Computed values

| compound | symmetry | theory | result |
|---|---|---|---|
| PdPtSb4 | Fd-3m | r2SCAN | mass density 9.137 g cm⁻³; average nearest-neighbor distance ⟨dNN⟩ 2.853 angstrom; cell parameter a 13.19 angstrom |
| W3Co2Cu3 | P-62m | r2SCAN | mass density 13.44 g cm⁻³; average nearest-neighbor distance ⟨dNN⟩ 2.522 angstrom; cell parameter a 6.826 angstrom; unit-cell edge length c 2.633 angstrom; average nearest-neighbor distance at the 12-coordinate W site 2.642 angstrom |
| GeMoSe3Te | Pm | r2SCAN+rVV10 | mass density 6.229 g cm⁻³; average nearest-neighbor distance ⟨dNN⟩ 2.538 angstrom; cell parameter a 6.314 angstrom; b-axis length 3.418 angstrom; unit-cell edge length c 6.689 angstrom; conventional unit-cell parameter β 100.1 deg |
| Rb2GeCl4 | C2/m | r2SCAN | mass density 3.114 g cm⁻³; average nearest-neighbor distance ⟨dNN⟩ 2.859 angstrom; cell parameter a 12.83 angstrom; b-axis length 4.129 angstrom; unit-cell edge length c 8.597 angstrom; conventional unit-cell parameter β 115.6 deg |
| GaB3NPAs2 | Cm | r2SCAN | mass density 4.854 g cm⁻³; average nearest-neighbor distance ⟨dNN⟩ 1.835 angstrom; cell parameter a 6.655 angstrom; b-axis length 6.622 angstrom; unit-cell edge length c 5.629 angstrom; conventional unit-cell parameter β 125.0 deg |
| HfPd2Ge2 | I4/mmm | r2SCAN | mass density 10.65 g cm⁻³; average nearest-neighbor distance ⟨dNN⟩ 2.539 angstrom; cell parameter a 3.972 angstrom; unit-cell edge length c 10.61 angstrom; average nearest-neighbor distance at the 4-coordinate Pd site 2.475 angstrom |
| ordered HfSi1.5Ge0.5 | Amm2 | r2SCAN | mass density 8.585 g cm⁻³; average nearest-neighbor distance ⟨dNN⟩ 2.592 angstrom; cell parameter a 3.662 angstrom; b-axis length 3.680 angstrom; unit-cell edge length c 14.75 angstrom; average nearest-neighbor distance at the 10-coordinate Hf site 2.805 angstrom |
| CdCaBaP2 | Cmc2_1 | r2SCAN | mass density 4.378 g cm⁻³; average nearest-neighbor distance ⟨dNN⟩ 2.815 angstrom; cell parameter a 4.345 angstrom; b-axis length 17.45 angstrom; unit-cell edge length c 7.040 angstrom; average nearest-neighbor distance at the 4-coordinate Cd site 2.676 angstrom |